Relaxed structures from a DFT study of interstitial O near the interface of amorphous Al2O3 on amorphous InGaZn4O7

They can include metastable forms and reference structures, such as a clean host or a free molecule. Learned potentials proposed many of the starting structures, and made any amorphous part.

A periodic cell (Al52Ga11In11O156Zn44, charge -2), relaxed in r2SCAN:
274
Lattice="11 0 0 0 11 0 0 0 25.5228" pbc="T T T"
Al 3.61 1.344 0.028
Zn 3.543 4.387 0.052
Zn 0.539 1.319 0.205
O 5.501 3.89 0.175
O 8.548 7.74 0.159
Al 10.663 4.568 0.354
Zn 2.216 6.976 0.399
Zn 5.071 8.631 0.379
Ga 6.637 0.49 0.519
Zn 10.496 7.899 0.469
O 6.997 9.721 0.563
In 7.549 5.806 0.678
O 3.193 8.846 0.783
Zn 8.605 2.294 1.442
O 2.969 5.597 1.436
O 5.987 7.199 1.423
O 3.936 1.875 1.682
O 10.414 1.553 1.828
O 6.852 1.372 2.114
O 7.751 3.97 2.073
O 10.839 4.46 2.142
O 0.864 7.595 2.095
In 7.745 8.444 2.108
In 5.682 3.195 2.271
Zn 4.439 6.518 2.382
O 8.642 6.572 2.532
Zn 1.337 5.687 2.591
Zn 2.346 8.916 2.624
Zn 10.748 10.883 2.79
O 9.553 9.361 2.895
O 1.68 10.701 2.944
Ga 3.038 0.967 3.041
Zn 0.326 2.758 3.171
O 4.842 4.869 3.293
In 8.938 4.812 3.644
Zn 10.481 7.707 3.555
O 3.785 7.933 3.589
O 6.963 9.67 3.564
O 4.391 0.005 3.808
O 2.162 2.447 3.791
Zn 6.29 0.681 3.875
Zn 5.293 8.983 4.329
O 5.503 2.551 4.379
O 1.964 5.469 4.437
Ga 8.634 10.054 4.544
O 10.194 3.342 4.705
In 3.432 3.836 4.709
O 10.282 0.179 4.759
Zn 5.773 5.711 4.776
O 0.907 8.385 4.851
O 9.981 6.274 4.968
Zn 2.587 7.32 5.038
O 7.698 0.497 5.311
O 7.588 5.008 5.305
O 6.391 7.398 5.343
Zn 0.927 10.3 5.349
Zn 4.265 0.458 5.711
In 0.389 4.804 5.729
O 8.933 8.631 5.658
Zn 9.442 1.601 5.911
Ga 8.117 6.875 5.886
O 4.673 4.713 6.083
O 5.228 9.794 6.101
O 2.429 0.197 6.196
In 6.443 3.241 6.232
O 1.87 3.549 6.593
In 10.725 7.903 6.609
O 3.242 7.81 6.772
Zn 6.701 10.9 6.91
O 5.355 1.466 6.982
Zn 1.562 1.637 7.044
Zn 5.297 8.166 7.017
O 8.21 2.455 7.176
O 0.616 6.121 7.389
O 0.692 9.538 7.413
Zn 2.727 9.597 7.523
O 10.73 1.494 7.567
O 8.954 6.999 7.629
Zn 4.791 5.251 7.971
Zn 2.366 6.778 8.142
O 6.193 3.961 8.235
O 5.795 6.91 8.268
Ga 1.987 3.845 8.468
O 6.912 9.866 8.485
Zn 4.273 1.206 8.572
Zn 9.736 2.886 8.563
Zn 0.057 10.887 8.67
O 2.58 2.13 8.86
Zn 7.064 2.362 8.871
Zn 10.172 5.721 8.927
O 3.89 10.308 8.901
O 3.133 5.149 8.978
In 8.405 8.557 9.017
Zn 7.071 5.45 9.338
O 0.394 4.002 9.358
O 8.743 4.47 9.406
O 2.384 7.835 9.702
O 9.591 10.122 9.73
O 5.722 1.352 9.921
O 8.663 2.016 10.09
Zn 5.593 7.503 10.147
Zn 5.809 10.288 10.117
O 1.225 10.979 10.241
O 10.533 7.066 10.258
O 7.651 7.271 10.381
O 5.588 5.668 10.606
In 2.902 9.636 10.692
Ga 8.652 0.354 10.873
In 2.18 1.709 10.984
Zn 3.836 5.042 10.99
Ga 1.199 7.243 10.963
Ga 8.517 3.598 11.215
O 4.814 8.822 11.249
Ga 5.434 2.335 11.445
Zn 0.48 4.432 11.354
Zn 10.836 9.911 11.426
O 3.76 3.127 11.459
O 6.715 3.642 11.525
O 7.218 10.454 11.464
Zn 9.026 6.972 11.723
O 3.54 0.318 11.826
O 9.675 4.912 11.862
O 1.899 5.741 11.869
O 1.285 8.769 11.994
O 9.925 0.42 12.181
O 0.772 2.694 12.163
Zn 6.343 5.304 12.605
O 9.498 8.663 12.639
O 8.526 2.528 12.93
O 4.468 5.853 12.861
Zn 4.802 7.841 12.973
Zn 7.836 9.566 13.069
O 5.657 1.556 13.194
Ga 10.261 1.977 13.165
Al 4.126 0.543 13.453
Al 2.811 5.953 13.501
O 7.956 6.223 13.521
Zn 0.143 8.48 13.69
Zn 9.74 5.377 13.805
O 2.981 7.651 13.866
Ga 7.145 2.423 14.124
Zn 4.348 3.283 14.101
O 6.349 8.344 14.085
Zn 1.577 2.739 14.174
O 3.193 1.697 14.28
O 2.697 4.402 14.322
O 0.146 6.678 14.332
O 10.497 3.73 14.407
O 6.224 4.04 14.353
O 4.234 10.011 14.36
O 0.258 1.278 14.475
O 7.247 10.609 14.643
O 1.25 9.669 14.829
Al 7.536 7.268 14.918
Al 2.855 8.966 14.973
Al 5.793 9.764 15.244
Al 0.386 0.007 15.589
O 7.808 1.874 15.803
O 8.851 7.927 15.88
Al 8.143 0.168 16.009
Al 5.889 4.759 16.042
O 4.342 5.679 16.038
O 9.741 10.447 16.004
Al 10.743 3.791 16.116
Al 0.343 6.646 16.082
O 4.593 3.237 16.173
Al 2.937 4.446 16.205
O 6.805 6.351 16.216
O 1.473 3.268 16.314
O 1.904 5.989 16.358
O 5.328 0.182 16.557
O 10.11 5.445 16.609
O 3.161 8.476 16.615
O 6.196 8.87 16.711
O 7.388 4.157 17.004
Al 9.718 8.944 16.955
O 0.92 0.534 17.104
Al 4.833 1.785 17.119
O 0.316 8.176 17.068
O 9.851 2.883 17.267
Al 3.44 6.453 17.431
Al 7.96 2.547 17.528
Al 8.543 5.387 17.526
Al 1.609 2.009 17.564
O 7.71 10.941 17.742
Al 6.388 7.434 17.77
Al 1.905 8.651 17.84
O 3.28 1.536 17.968
O 3.176 4.637 18.03
Al 6.034 10.21 17.963
O 6.165 2.315 18.231
O 4.99 6.573 18.455
O 7.749 6.587 18.575
O 2.439 7.233 18.69
O 9.5 9.419 18.678
O 2.178 10.027 18.878
O 1.083 2.917 18.986
O 8.781 1.87 19.086
Al 10.181 3.068 19.11
O 9.149 4.568 19.106
O 6.014 8.815 19.114
Al 8.918 0.108 19.225
O 5.053 0.103 19.326
Al 3.296 0.333 19.264
Al 2.512 4.154 19.549
Al 5.723 3.078 19.732
O 6.427 4.672 20.073
O 1.12 5.298 20.084
Al 8.153 5.617 20.146
Al 5.164 5.915 20.073
Al 9.993 8.488 20.071
O 3.936 3.052 20.173
O 0.714 8.395 20.212
O 10.67 0.244 20.296
Al 2.004 6.961 20.363
O 9.321 6.979 20.472
Al 1.165 10.134 20.453
Al 5.04 8.621 20.575
O 7.755 10.796 20.572
O 3.561 5.546 20.675
Al 6.093 0.307 20.817
O 2.445 0.401 20.827
O 10.482 3.035 20.966
O 3.315 8.323 21.017
O 5.929 2.028 21.159
O 5.837 7.128 21.206
Al 0.525 4.371 21.429
Al 10.726 1.432 21.678
O 9.505 9.172 21.656
O 5.307 9.971 21.669
Al 4.306 2.581 21.88
O 8.343 5.54 22.032
O 2.132 3.774 22.054
O 1.822 6.631 22.166
Al 9.014 7.287 22.194
Al 8.398 10.476 22.24
O 0.942 10.057 22.404
O 9.224 1.121 22.545
Al 3.262 5.311 22.523
Al 2.338 0.304 22.613
O 3.963 1.121 22.81
O 4.7 4.05 22.839
Al 2.974 8.047 22.776
O 1.053 1.61 22.943
O 6.84 0.291 23.05
O 10.754 4.817 22.979
O 7.616 7.93 23.007
Al 5.962 7.196 23.087
O 4.2 6.794 23.194
Al 8.928 4.576 23.349
O 10.419 7.48 23.288
O 7.532 3.362 23.409
Al 10.605 9.293 23.394
Al 5.073 10.545 23.395
O 3.259 9.82 23.502
Al 7.89 1.644 23.572
Al 0.801 6.346 23.677
Al 1.623 3.256 23.774
O 8.963 9.933 23.908
Al 6.027 4.206 24.015
O 2.254 5.078 24.107
O 5.738 8.843 24.097
O 6.537 5.864 24.214
O 1.923 7.853 24.246
Al 7.687 8.88 24.552
O 3.011 2.736 24.751
Al 2.107 9.56 25.012
O 5.037 0.393 25.102
O 0.38 3.151 25.112
O 9.053 4.714 25.134
O 0.284 9.524 25.113
O 8.018 1.469 25.296
O 0.316 6.139 25.443
O 2.16 0.323 25.453

A periodic cell (Al52Ga11In11O156Zn44), relaxed in r2SCAN:
274
Lattice="11 0 0 0 11 0 0 0 25.5228" pbc="T T T"
Al 3.621 1.354 0.058
Zn 3.565 4.393 0.054
Zn 0.554 1.326 0.22
O 5.514 3.879 0.173
O 8.569 7.758 0.175
Al 10.688 4.573 0.355
Zn 2.244 6.984 0.399
Zn 5.091 8.639 0.389
Ga 6.645 0.502 0.522
Zn 10.52 7.903 0.451
O 7.008 9.733 0.581
In 7.571 5.816 0.673
O 3.211 8.851 0.797
Zn 8.618 2.299 1.436
O 2.99 5.601 1.44
O 6.01 7.2 1.43
O 3.952 1.87 1.715
O 10.421 1.552 1.839
O 6.872 1.364 2.128
O 7.758 3.978 2.064
O 10.853 4.468 2.143
O 0.877 7.605 2.087
In 7.749 8.452 2.123
In 5.698 3.194 2.28
Zn 4.461 6.52 2.385
Zn 1.352 5.697 2.583
O 8.683 6.59 2.551
Zn 2.366 8.908 2.642
Zn 10.734 10.889 2.808
O 9.545 9.36 2.947
O 1.678 10.684 3.03
Ga 3.051 0.953 3.07
Zn 0.329 2.77 3.17
O 4.859 4.874 3.319
Zn 10.488 7.686 3.529
In 8.938 4.816 3.638
O 3.801 7.913 3.618
O 6.955 9.594 3.645
O 2.155 2.434 3.809
O 4.403 10.984 3.838
Zn 6.306 0.628 3.866
O 5.49 2.518 4.384
O 1.951 5.473 4.441
Zn 5.275 8.952 4.445
Ga 8.647 10.024 4.595
O 10.193 3.362 4.704
In 3.417 3.845 4.674
O 10.28 0.171 4.785
Zn 5.728 5.75 4.824
O 0.92 8.379 4.84
O 9.952 6.302 5.017
Zn 2.603 7.314 5.067
O 7.556 5.019 5.266
Zn 0.996 10.322 5.271
O 7.678 0.447 5.355
O 6.338 7.384 5.554
Zn 4.31 0.505 5.726
In 0.374 4.828 5.735
O 8.912 8.633 5.776
Zn 9.433 1.595 5.899
Ga 8.111 6.862 5.901
O 4.642 4.668 6.093
O 2.455 0.246 6.194
In 6.451 3.246 6.174
O 5.121 9.769 6.204
O 1.849 3.598 6.63
In 10.737 7.945 6.587
O 3.265 7.773 6.812
Zn 6.685 10.797 6.928
O 5.424 1.463 7.047
Zn 1.54 1.669 7.013
O 8.203 2.488 7.133
Zn 5.361 8.167 7.245
O 0.577 6.174 7.403
O 0.721 9.562 7.386
Zn 2.781 9.607 7.454
O 10.716 1.522 7.563
O 8.724 6.875 7.711
Zn 4.675 5.121 7.973
O 6.238 4.044 8.206
Zn 2.367 6.792 8.175
O 6.803 9.595 8.437
Zn 9.701 2.886 8.531
Ga 1.968 3.868 8.492
O 5.564 6.77 8.533
Zn 4.242 1.218 8.569
Zn 0.01 10.878 8.605
Zn 6.982 2.348 8.771
Zn 7.277 5.639 8.843
O 2.566 2.154 8.858
Zn 10.213 5.728 8.897
O 3.864 10.33 8.921
O 3.1 5.165 9.108
In 8.407 8.482 9.189
O 8.767 4.481 9.332
O 0.379 4.053 9.361
O 2.204 7.908 9.678
O 9.502 10.188 9.691
O 5.679 1.408 9.938
O 8.546 2.049 10.048
Zn 5.686 10.204 10.032
O 10.299 7.231 10.14
O 1.16 0.015 10.204
O 7.489 7.068 10.422
Zn 5.507 7.284 10.397
In 2.829 9.652 10.682
Ga 8.495 0.385 10.808
In 2.112 1.745 10.945
Ga 0.966 7.377 10.895
Ga 8.399 3.696 11.076
Zn 3.422 5.132 11.201
O 4.712 8.836 11.244
O 6.573 3.929 11.336
O 7.117 10.363 11.345
Ga 5.378 2.505 11.372
Zn 0.411 4.426 11.353
Zn 10.794 10.116 11.389
O 3.666 3.202 11.46
O 9.59 4.96 11.818
O 1.643 5.912 11.847
Zn 8.918 6.925 11.753
O 3.408 0.341 11.855
O 4.907 6.139 11.934
O 0.537 2.611 11.98
O 1.128 8.86 11.983
O 9.647 0.378 12.237
O 9.331 8.609 12.654
O 8.398 2.623 12.802
Zn 6.419 5.294 12.779
Zn 4.706 7.83 12.98
Zn 7.74 9.615 13.011
O 5.618 1.641 13.13
Ga 10.134 1.99 13.095
Al 4.13 0.492 13.418
O 7.965 6.2 13.611
Zn 10.972 8.597 13.625
O 1.857 4.233 13.657
Zn 9.617 5.209 13.777
O 2.941 7.525 13.822
Al 1.875 6.091 13.9
Ga 7.157 2.426 14.112
O 0.121 6.678 14.148
O 6.308 8.286 14.136
Zn 1.569 2.402 14.24
Zn 4.447 3.112 14.183
O 3.189 4.63 14.219
O 0.19 1.106 14.294
O 4.216 9.945 14.339
O 3.262 1.6 14.401
O 10.31 3.585 14.419
O 6.242 4.067 14.381
O 7.19 10.615 14.614
O 1.212 9.56 14.837
Al 2.838 8.871 14.931
Al 7.58 7.295 14.963
Al 5.778 9.721 15.265
Al 0.348 10.943 15.532
O 7.816 1.871 15.765
O 1.744 5.931 15.833
O 9.069 7.801 15.834
Al 8.115 0.158 15.983
Al 0.133 6.71 15.979
O 9.705 10.399 15.977
Al 10.756 3.768 16.082
Al 5.932 4.776 16.094
O 4.393 5.736 16.072
O 1.536 3.267 16.195
O 4.617 3.272 16.22
Al 2.975 4.516 16.174
O 6.891 6.357 16.278
O 5.328 0.147 16.566
O 10.089 5.401 16.553
O 3.183 8.369 16.585
O 6.375 8.889 16.725
O 0.942 0.565 16.978
O 7.409 4.131 17.016
Al 9.735 8.935 16.982
Al 4.855 1.773 17.13
O 0.335 8.15 17.067
O 9.898 2.842 17.248
Al 1.64 2.015 17.5
Al 7.989 2.513 17.532
Al 8.543 5.382 17.525
Al 3.6 6.54 17.479
O 7.741 0.012 17.736
Al 6.472 7.468 17.839
Al 1.915 8.636 17.828
O 3.293 1.537 17.944
O 3.045 4.79 17.939
Al 6.086 10.245 17.994
O 6.188 2.306 18.224
O 5.084 6.558 18.493
O 7.83 6.614 18.6
O 2.461 7.219 18.655
O 9.485 9.415 18.677
O 2.192 10.044 18.815
O 1.122 2.954 18.899
O 8.805 1.899 19.101
Al 10.223 3.074 19.091
O 9.2 4.575 19.079
O 6.014 8.826 19.109
Al 8.946 0.135 19.249
Al 3.32 0.334 19.245
O 5.079 0.121 19.333
Al 2.519 4.195 19.491
Al 5.766 3.092 19.727
O 3.961 3.123 20.092
O 6.488 4.681 20.071
O 1.152 5.3 20.082
Al 5.226 5.917 20.134
Al 10.012 8.488 20.075
Al 8.229 5.607 20.162
O 0.741 8.407 20.152
O 10.678 0.249 20.263
Al 2.039 6.966 20.357
Al 1.18 10.141 20.426
O 9.389 6.965 20.496
Al 5.056 8.639 20.593
O 7.756 10.809 20.562
O 3.588 5.585 20.655
O 2.45 0.411 20.79
Al 6.102 0.342 20.868
O 10.557 3.027 20.93
O 3.322 8.34 20.997
O 5.906 2.065 21.155
O 5.872 7.159 21.223
Al 0.582 4.362 21.432
O 9.517 9.181 21.647
Al 10.748 1.43 21.671
O 5.306 9.985 21.677
Al 4.253 2.638 21.846
O 2.204 3.753 22.047
O 8.376 5.539 22.039
O 1.842 6.643 22.157
Al 9.038 7.288 22.209
Al 8.409 10.484 22.233
O 0.951 10.067 22.365
O 9.237 1.132 22.524
Al 3.293 5.335 22.526
Al 2.354 0.316 22.587
O 3.963 1.149 22.768
O 4.725 4.085 22.816
Al 2.984 8.071 22.772
O 1.071 1.615 22.934
O 6.844 0.319 23.01
O 10.794 4.803 22.972
O 7.644 7.931 23.027
Al 5.983 7.217 23.112
O 4.218 6.826 23.183
O 10.447 7.493 23.291
O 7.556 3.372 23.408
Al 8.96 4.572 23.354
Al 10.623 9.309 23.389
Al 5.075 10.569 23.4
O 3.26 9.849 23.5
Al 7.907 1.655 23.565
Al 0.829 6.354 23.677
Al 1.649 3.257 23.782
O 8.973 9.951 23.9
Al 6.043 4.209 24.012
O 2.279 5.083 24.095
O 5.758 8.867 24.104
O 6.543 5.872 24.225
O 1.946 7.865 24.246
Al 7.71 8.895 24.566
O 3.032 2.737 24.76
Al 2.125 9.575 25.028
O 5.049 0.417 25.094
O 0.401 3.153 25.116
O 9.08 4.728 25.134
O 0.302 9.541 25.1
O 8.025 1.471 25.29
O 0.345 6.142 25.44
O 2.177 0.327 25.51

A periodic cell (Al52Ga11In11O156Zn44), relaxed in r2SCAN:
274
Lattice="11 0 0 0 11 0 0 0 25.5228" pbc="T T T"
Al 3.615 1.356 0.051
Zn 3.558 4.398 0.053
Zn 0.548 1.332 0.209
O 5.513 3.902 0.178
O 8.552 7.748 0.169
Al 10.677 4.578 0.356
Zn 2.23 6.983 0.4
Zn 10.505 7.903 0.45
Zn 5.08 8.634 0.39
Ga 6.637 0.499 0.522
O 6.995 9.728 0.583
In 7.551 5.809 0.674
O 3.202 8.851 0.795
Zn 8.61 2.302 1.431
O 2.984 5.602 1.442
O 6.001 7.194 1.433
O 3.945 1.874 1.707
O 10.416 1.555 1.832
O 6.867 1.367 2.124
O 7.75 3.98 2.068
O 10.847 4.468 2.145
O 0.874 7.599 2.085
In 7.743 8.447 2.121
In 5.689 3.195 2.285
Zn 4.454 6.513 2.392
Zn 1.35 5.693 2.589
O 8.686 6.592 2.558
Zn 2.36 8.901 2.64
Zn 10.726 10.887 2.789
O 9.543 9.356 2.937
O 1.673 10.682 3.018
Ga 3.047 0.952 3.061
Zn 0.332 2.768 3.168
O 4.851 4.872 3.333
Zn 10.481 7.677 3.522
In 8.942 4.811 3.637
O 3.793 7.909 3.619
O 6.955 9.592 3.642
O 2.157 2.432 3.809
O 4.406 10.979 3.815
Zn 6.311 0.626 3.857
O 5.489 2.51 4.384
O 1.949 5.465 4.448
Zn 5.268 8.956 4.429
Ga 8.65 10.018 4.589
O 10.195 3.356 4.703
In 3.415 3.84 4.697
O 10.282 0.163 4.773
Zn 5.729 5.744 4.837
O 0.92 8.364 4.832
O 9.958 6.294 5.023
Zn 2.605 7.3 5.073
Zn 1 10.306 5.235
O 7.679 0.443 5.347
O 7.562 5.015 5.269
O 6.351 7.386 5.537
Zn 4.309 0.519 5.698
In 0.375 4.817 5.747
O 8.923 8.634 5.775
Zn 9.44 1.586 5.888
Ga 8.122 6.861 5.891
O 2.453 0.232 6.147
O 4.657 4.655 6.113
In 6.456 3.241 6.176
O 5.093 9.762 6.193
O 1.85 3.59 6.631
In 10.749 7.926 6.588
O 3.264 7.744 6.822
Zn 6.667 10.797 6.905
O 5.42 1.459 7.026
Zn 1.543 1.653 6.98
O 8.219 2.483 7.125
Zn 5.353 8.15 7.219
O 0.585 6.155 7.425
O 0.759 9.52 7.397
Zn 2.819 9.61 7.401
O 10.722 1.498 7.551
O 8.761 6.88 7.702
Zn 4.701 5.096 8.014
O 6.276 4.029 8.221
Zn 2.38 6.775 8.208
O 6.795 9.617 8.422
Zn 9.734 2.873 8.522
Ga 2.018 3.828 8.507
O 5.627 6.759 8.498
Zn 4.266 1.186 8.565
Zn 0.049 10.856 8.586
O 2.555 2.076 8.781
Zn 7.028 2.323 8.756
Zn 7.329 5.626 8.823
Zn 10.28 5.712 8.941
O 3.871 10.297 8.9
O 3.119 5.141 9.109
In 8.389 8.493 9.119
O 8.821 4.474 9.327
O 0.435 3.984 9.418
O 9.531 10.145 9.661
O 2.331 7.761 9.809
O 5.746 1.351 9.9
O 8.596 2.044 10.052
Zn 5.734 10.219 10.054
O 10.421 7.162 10.224
O 1.179 10.953 10.194
Zn 5.56 7.3 10.348
O 7.561 7.079 10.389
In 2.869 9.603 10.663
Ga 8.576 0.372 10.8
In 2.143 1.683 10.888
Ga 1.071 7.276 11.019
Ga 8.437 3.683 11.078
O 3.713 3.111 11.184
O 4.786 8.849 11.23
Ga 5.418 2.457 11.329
Zn 10.805 9.967 11.34
O 6.62 3.877 11.372
Zn 0.432 4.393 11.377
Zn 3.51 5.052 11.369
O 7.19 10.383 11.361
Zn 8.976 6.949 11.729
O 3.458 0.304 11.806
O 9.619 4.933 11.83
O 5.04 6.175 11.871
O 1.196 8.815 12.027
O 9.822 0.407 12.141
O 1.662 5.813 12.056
O 0.77 2.646 12.16
O 9.395 8.651 12.64
O 8.499 2.613 12.848
Zn 6.466 5.276 12.802
Zn 4.76 7.822 12.956
Zn 7.742 9.584 13.017
O 5.647 1.633 13.11
Ga 10.215 1.956 13.079
Al 4.127 0.512 13.383
O 3.697 4.684 13.443
O 8.014 6.242 13.604
Zn 0.01 8.635 13.667
Zn 9.658 5.264 13.784
O 3.018 7.572 13.866
Al 1.937 6.181 13.993
Ga 7.204 2.399 14.109
Zn 1.569 2.564 14.147
O 6.357 8.341 14.103
Zn 4.524 3.088 14.168
O 0.189 6.726 14.238
O 3.222 1.649 14.29
O 2.473 4.435 14.255
O 4.245 9.996 14.338
O 0.161 1.225 14.429
O 10.544 3.738 14.397
O 6.349 4.053 14.406
O 7.219 10.669 14.604
O 1.247 9.637 14.838
Al 2.874 8.945 14.945
Al 7.583 7.316 14.966
Al 5.805 9.772 15.252
Al 0.355 10.984 15.575
O 7.839 1.893 15.786
O 9.052 7.803 15.87
Al 8.131 0.18 15.997
O 4.322 5.663 16.017
O 1.81 6.034 15.99
O 9.707 10.403 15.973
Al 10.764 3.783 16.114
Al 5.921 4.798 16.065
Al 0.165 6.739 16.061
O 4.567 3.238 16.168
Al 2.949 4.438 16.211
O 6.781 6.404 16.218
O 1.504 3.251 16.263
O 5.33 0.169 16.564
O 10.121 5.423 16.611
O 3.193 8.427 16.594
O 6.39 8.921 16.704
O 7.405 4.181 17.022
Al 9.72 8.957 16.996
O 0.9 0.541 17.069
Al 4.834 1.778 17.133
O 0.333 8.212 17.084
O 9.863 2.886 17.267
Al 3.508 6.511 17.411
Al 7.968 2.546 17.537
Al 1.609 1.999 17.553
Al 8.582 5.368 17.578
O 7.736 0.027 17.743
Al 6.424 7.465 17.79
Al 1.927 8.668 17.837
O 3.279 1.537 17.957
O 3.053 4.741 17.968
Al 6.082 10.254 17.989
O 6.164 2.346 18.208
O 5.027 6.555 18.43
O 7.789 6.612 18.567
O 2.425 7.214 18.637
O 9.471 9.436 18.689
O 1.094 2.943 18.948
O 2.216 10.048 18.852
O 8.781 1.915 19.11
Al 10.2 3.082 19.125
O 9.183 4.59 19.131
O 5.968 8.823 19.079
O 5.091 0.146 19.338
Al 8.937 0.151 19.256
Al 3.329 0.349 19.273
Al 2.506 4.192 19.528
Al 5.747 3.101 19.73
O 3.948 3.103 20.117
O 6.453 4.699 20.061
O 1.12 5.309 20.082
Al 5.184 5.934 20.079
Al 9.998 8.512 20.083
Al 8.174 5.635 20.172
O 0.724 8.418 20.162
O 10.673 0.263 20.273
Al 2.013 6.972 20.344
Al 1.178 10.151 20.439
O 9.328 7.003 20.483
O 3.563 5.578 20.642
Al 5.035 8.645 20.578
O 7.755 10.806 20.57
O 2.446 0.426 20.809
Al 6.107 0.346 20.882
O 10.522 3.037 20.962
O 3.305 8.34 20.989
O 5.919 2.074 21.158
O 5.851 7.157 21.191
Al 0.551 4.379 21.438
Al 10.74 1.436 21.686
O 9.523 9.197 21.663
O 5.295 9.984 21.671
Al 4.272 2.628 21.858
O 2.172 3.774 22.043
O 8.36 5.555 22.041
O 1.826 6.648 22.153
Al 9.024 7.301 22.209
Al 8.401 10.485 22.244
O 0.946 10.076 22.378
O 9.229 1.131 22.538
Al 3.277 5.338 22.518
Al 2.348 0.323 22.603
O 3.966 1.147 22.779
O 4.709 4.086 22.82
Al 2.969 8.071 22.765
O 1.066 1.623 22.946
O 6.831 0.323 23.003
O 10.773 4.824 22.979
O 7.622 7.952 23.006
Al 5.969 7.22 23.09
O 4.206 6.827 23.166
O 10.431 7.498 23.293
O 7.542 3.38 23.405
Al 8.944 4.584 23.356
Al 10.611 9.316 23.394
Al 5.065 10.562 23.4
O 3.254 9.846 23.499
Al 7.892 1.662 23.563
Al 0.816 6.361 23.677
Al 1.643 3.268 23.781
O 8.958 9.951 23.913
Al 6.032 4.222 24.01
O 2.271 5.091 24.095
O 5.744 8.865 24.104
O 6.535 5.883 24.211
O 1.936 7.866 24.244
Al 7.691 8.89 24.565
O 3.029 2.744 24.756
Al 2.116 9.573 25.026
O 5.042 0.415 25.094
O 0.396 3.162 25.115
O 9.065 4.726 25.138
O 0.292 9.541 25.105
O 8.01 1.475 25.287
O 0.333 6.146 25.439
O 2.17 0.33 25.494
